Sc(MeCp)3 adsorbed on α-cristobalite SiO2(101) with 4.9 single silanols per nm², coverage 0.61 per nm², intact by HSE06-D3//r²SCAN+rVV10 (remark: the same calculation in r2SCAN+rVV10 missed its lab check; partly dissociated, with a bond stretched by over 18%) => Ead (negative values indicate attraction to the surface) -1.23 eV
NMe3 adsorbed on fluorinated monoclinic HfO2(-111), with 18.3 F per nm², coverage 0.76 per nm², intact by HSE06-D3//r²SCAN+rVV10 (remark: not checked against measurements; the surface is metastable, as it has a lower form; a bond of the surface opens) => Ead (negative values indicate attraction to the surface) -1.15 eV
SF₆ on Si(110) whose top Si atoms each carry one H, coverage 0.80 per nm², intact by ωB97M-V//r²SCAN+rVV10 (remark: not checked against measurements) => Ead (negative values indicate attraction to the surface) -0.19 eV
CO adsorbed on bare rutile TiO2(110), coverage 0.87 per nm², intact by r²SCAN+rVV10 (remark: depends on the slab's thickness) => Ead (negative values indicate attraction to the surface) -0.57 eV
HNCO adsorbed on hydroxylated α-Al2O3(0001), with 15.3 bridging OH per nm², coverage 0.73 per nm², intact by r²SCAN+rVV10 (remark: not checked against measurements) => Ead (negative values indicate attraction to the surface) -0.68 eV
adsorbed SiCl₄ on a fluorinated monoclinic ZrO₂ (-111) surface carrying 18.0 F atoms per nm², coverage 0.75 per nm², intact by rev-vdW-DF2//r²SCAN+rVV10 (remark: not checked against measurements; the surface is metastable, as it has a lower form) => Ead (negative values indicate attraction to the surface) -0.35 eV
adsorbed RuF₄ on the Ru/Si-terminated (110) surface of CsCl-type RuSi by optB88-vdW//rev-vdW-DF2 (remark: the same calculation in rev-vdW-DF2 missed its lab check) => adsorption energy, with more negative values meaning stronger binding -4.17 eV, energy of formation from Ru(s), HF(g) and H₂(g) -0.45 eV
SiH₃(ads) on freestanding ML-MoS₂, coverage 0.72 per nm², intact by r²SCAN+rVV10 (remark: not checked against measurements; the gap nearly closes, so it's sensitive to the cell and method) => Ead (negative values indicate attraction to the surface) -0.50 eV
TiN(111) with a full layer of O in place of the next N layer, with adsorbed PH₃, coverage 1.08 per nm², intact by vdW-DF2 (remark: not checked against measurements; an idealized termination) => Ead (negative values indicate attraction to the surface) -0.20 eV
HfCl₄ adsorbed on AlN(0001) with OH on 3/4 of the top Al atoms and H₂O on the remaining 1/4, coverage 1.00 per nm², intact by RPBE-D3//r²SCAN+rVV10 (remark: not checked against measurements; the slab has an unscreened polarization field; the surface is metastable, as it has a lower form; at best metastable, as a reacted form is lower in r2SCAN+rVV10; a bond of the surface opens) => Ead (negative values indicate attraction to the surface) -1.49 eV
SiH₂Cl₂/RuAl(110) adsorption system with a bare substrate, coverage 1.00 per nm², intact by r²SCAN+rVV10 (remark: this method missed its lab check; at best metastable, as a reacted form is lower in r2SCAN+rVV10) => Ead (negative values indicate attraction to the surface) -0.89 eV
atomic F adsorbed on fluorinated rutile SnO2(110), with 4.7 terminal F and 4.7 bridging F per nm², coverage 0.78 per nm² by rev-vdW-DF2//r²SCAN+rVV10 (remark: not checked against measurements; depends on the slab's thickness) => Ead (negative values indicate attraction to the surface) -0.65 eV, energy of adsorption from half an isolated F₂ molecule 0.53 eV